gaseous TiCl(OMe), name: chloro(methoxo)titanium by PBE0-D3(BJ)//ωB97X-D3(BJ) (remark: the singlet is spin-contaminated, so the true gap is probably about twice this) -> electronic energy of the singlet state with respect to the triplet state 0.51 eV
gaseous IrCl3Br⁻, triplet, anion of: bromotrichloroiridium by PBE0-D3(BJ)//ωB97X-D3(BJ) (remark: the singlet is spin-contaminated, so the true gap is probably about twice this) -> electronic energy of the singlet state with respect to the triplet state 0.27 eV
gaseous Mo(allyl)(CO)⁻, triplet, anion of: (allyl)(carbonyl)molybdenum by PBE0-D3(BJ)//ωB97X-D3(BJ) (remark: the singlet is spin-contaminated, so the true gap is probably about twice this; a ground state's spin is unsure) -> electronic energy of the singlet state with respect to the triplet state 0.08 eV
gaseous RhMe, name: methylrhodium by r2SCAN-D4//ωB97X-D3(BJ) (remark: the singlet is spin-contaminated, so the true gap may differ much; a ground state's spin is unsure) -> electronic energy of the singlet state with respect to the triplet state 0.26 eV
gaseous Al(NH3)⁻, triplet, in loosely held pieces, anion of: amminealuminium by r2SCAN-D4//ωB97X-D3(BJ) (remark: the singlet is spin-contaminated, so the true gap is probably about twice this) -> electronic energy of the singlet state with respect to the triplet state 0.12 eV
gaseous IrCl3(OH)⁻, triplet, anion of: trichloro(hydroxo)iridium by ωB97M-V//ωB97X-D3(BJ) (remark: the singlet is spin-contaminated, so the true gap is probably about twice this) -> electronic energy of the singlet state with respect to the triplet state 0.30 eV
gaseous RhF, name: rhodium monofluoride by PBE0-D3(BJ)//ωB97X-D3(BJ) (remark: the singlet is spin-contaminated, so the true gap may differ much) -> electronic energy of the singlet state with respect to the triplet state 0.19 eV
gaseous Ni(MeCp)⁺, triplet, cation of: (methylcyclopentadienyl)nickel by ωB97M-V//ωB97X-D3(BJ) (remark: the singlet is spin-contaminated, so the true gap is probably about twice this; a ground state's spin is unsure) -> electronic energy of the singlet state with respect to the triplet state 0.33 eV
gaseous Ti(SH)3⁻, triplet, anion of: tris(sulfanyl)titanium by PBE0-D3(BJ)//ωB97X-D3(BJ) (remark: the singlet is spin-contaminated, so the true gap is probably about twice this) -> electronic energy of the singlet state with respect to the triplet state 0.30 eV
gaseous VO⁻, triplet, anion of: vanadium monoxide by B2GP-PLYP-D3(BJ)//ωB97X-D3(BJ) (remark: the singlet is spin-contaminated, so the true gap is probably about twice this; spin-contaminated) -> electronic energy of the singlet state with respect to the triplet state 0.32 eV
gaseous WH2F2, name: difluorodihydridotungsten by r2SCAN-D4//ωB97X-D3(BJ) (remark: the singlet is spin-contaminated, so the true gap may differ much; a ground state's spin is unsure) -> electronic energy of the singlet state with respect to the triplet state 0.08 eV
gaseous PO⁻, triplet, anion of: phosphorus monoxide by ωB97M-V//ωB97X-D3(BJ) (remark: the singlet is spin-contaminated, so the true gap is probably about twice this) -> electronic energy of the singlet state with respect to the triplet state 0.27 eV